crystal; space group; theory; result
MgRuGe; Pnma; DFT-r2SCAN; "interband ε2 (3 eV) 14; interband ε2 (5 eV) 7.8"
Li₁₀O₁₀PbSi₂; #12; r²SCAN with spin–orbit coupling; "valence spin splitting 0.00 meV; valence spin splitting coefficient α 0.00 eV Å; conduction spin splitting 0.00 meV; conduction spin splitting coefficient α 0.00 eV Å"
Br₆Cs₂CuPu; #12; r²SCAN+U; volume 36.2 Å³ per atom
Ca₄Rh₂Zn₃; #12; DFT-r2SCAN; "unscreened plasma energy of free electrons 3.36 eV; least unscreened plasma energy over polarisations 2.76 eV; lowest plasmon 8.15 eV; plasmonic quality −ε1/ε2 at 633 nm 0.48; sunlight absorbed by an opaque piece 41 %; daylight through a 10 nm film 42 %"
MgIn4SnSe8; R3m; r²SCAN+rVV10; "plasma frequency 1.99 eV; rms Fermi velocity 3.69 ×10⁵ m/s; resistivity times mean free path 54.0 ×10⁻¹⁶ Ω m²; lowest plasma frequency 1.92 eV; highest plasma frequency 2.11 eV; resistivity times mean free path along best axis 51.5 ×10⁻¹⁶ Ω m²"
Sr2TeI2; P-3m1; r²SCAN+rVV10; volume 42.0 Å³ per atom
BaZnSnSb2; Cmc21; r²SCAN+rVV10; "elastic constant (C11) 75.4 GPa; elastic constant (C12) 41.3 GPa; elastic constant (C13) 28.0 GPa; elastic constant (C22) 65.6 GPa; elastic constant (C23) 12.5 GPa; elastic constant (C33) 49.4 GPa"
CaF₅Y; #15; DFT-r2SCAN; "field gradient Vzz (Ca) 2.26 ×10²¹ V/m²; field gradient's asymmetry (Ca) 0.05; quadrupole coupling size (Ca) 2.23 MHz; highest NQR line (Ca) 0.478 MHz; field gradient Vzz (Y) 6.21 ×10²¹ V/m²; field gradient's asymmetry (Y) 0.19"
Fe₅O₁₂Ti₃; #1; r²SCAN+U; formation energy -2.35 eV per atom
RhTaZn₂; #99; DFT-r2SCAN; bulk modulus 158 GPa
V3GeN; Cmcm; DFT-r2SCAN; "elastic constant (C44) 41.2 GPa; elastic constant (C55) 122 GPa; elastic constant (C66) 152 GPa"
AtRhTe; #12; r²SCAN+rVV10; "mean Bader charge (Rh) -0.10 e; mean Bader charge (Te) 0.19 e; mean Bader charge (At) -0.09 e"